Simulation summary

r2SCAN gives an O atom (bonded to 2 In, 1 Ga and 1 Zn; 2.89 Å from the defect) at an O vacancy holding one H (charge +1; as H on metal; the missing O was bonded to 3 In; nearest metals In at 2.0 Å, In at 2.1 Å, In at 2.3 Å, Zn at 3.1 Å and In at 3.1 Å) in InGaZnO4 in the amorphous phase (remark: such values missed their lab check; a learned potential made the glass) a ¹⁷O QCC (C_Q) of 2.12 MHz and an electric field gradient asymmetry parameter of 0.51.